First-principles data

TiN(111), with a full layer of O in the places of the next N, and H on one O in three, carrying the product of O-H* + RuO4 → O* and (RuO4·H)*, reaction RuO3(OH)* + H2 → RuHO2(OH)2*, 0.93 nm² cell, gas at 10 Pa / transition-state theory on rev-vdW-DF2//r2SCAN+rVV10 (remark: not checked against measurements; a structure isn't fully relaxed; includes a rearrangement of the surface; the adsorbed molecule has a nearly broken bond; the reference surface relaxed to a lower form) / activation energy of the reaction from the adsorbed state, from the local Arrhenius slope at 250 °C 1.12 eV / log10 of the rate constant from the adsorbed state in s⁻¹ at 250 °C 2.6 / log₁₀ of the forward reaction rate per surface site (s⁻¹) at 250 °C, back reaction ignored 0.5
a-SiO<sub>2</sub> slab with 4.1 surface OH per nm², reaction [C5H13O2Si]* + Ru(tmm)(CO)3 → [C5H13O2Si]Ru(tmm)(CO)2* + CO (Ru(tmm)(CO)3 = tricarbonyl(trimethylenemethane)ruthenium) at a full inhibitor layer of trimethoxy(propyl)silane (bound by Si(nPr)(OMe)3 + H* → SiC5H13O2* + CH4O; 2.8 per nm²), 1.45 nm² surface unit cell, gas-phase pressure of 10 Pa / transition-state theory on ωB97M-V//r2SCAN+rVV10 (remark: not checked against measurements; an unconfirmed saddle; one patch of a glass that a learned potential made; the slab has a lower form; with estimated vibrations) / activation energy of the reaction from the adsorbed state, from the local Arrhenius slope at 250 °C 1.50 eV / log10 of the rate constant from the adsorbed state in s⁻¹ at 250 °C -2.5 / lg(k<sub>rev</sub>/s⁻¹), T = 250 °C 8.3 / log10 of the fraction of impinging molecules that react at 250 °C -16.3
amorphous Si3N4 with 4.3 NH2 and 4.3 NH per nm², reaction triazole → C2H2N3* + H* (by N-H scission, opening one of the surface's Si-N bonds; triazole = 1,2,4-triazole), 1.16 nm² cell, gas at 10 Pa / transition-state theory on HSE06-D3(BJ)//r2SCAN+rVV10 (remark: r2SCAN+rVV10 missed its lab check on sticking probabilities; a lower path may exist; an unconfirmed saddle; its edge-sharing tetrahedra may be unusually reactive; one patch of a glass that a learned potential made; the slab has a lower form; with estimated vibrations) / activation energy of the reaction from the adsorbed state, from the local Arrhenius slope at 250 °C 0.90 eV / log10 of the rate constant from the adsorbed state in s⁻¹ at 250 °C 3.7 / lg(k<sub>rev</sub>/s⁻¹), T = 250 °C 6.1 / log₁₀ of the forward reaction rate per surface site (s⁻¹) at 250 °C, back reaction ignored 0.8
a-Al<sub>2</sub>O<sub>3</sub> slab with 7.2 surface OH per nm², reaction OH* + EtOH → OEt* + H2O (EtOH = ethanol), 1.11 nm² surface unit cell, gas-phase pressure of 10 Pa / transition-state theory on HSE06-D3(BJ)//r2SCAN+rVV10 (remark: r2SCAN+rVV10 missed its lab check on sticking probabilities; one patch of a glass that a learned potential made; the slab has a lower form) / activation energy of the reaction from the adsorbed state, from the local Arrhenius slope at 250 °C 0.83 eV / log10 of the rate constant from the adsorbed state in s⁻¹ at 250 °C 4.7 / lg(k<sub>rev</sub>/s⁻¹), T = 250 °C 10.0 / log10 of the fraction of impinging molecules that react at 250 °C -3.2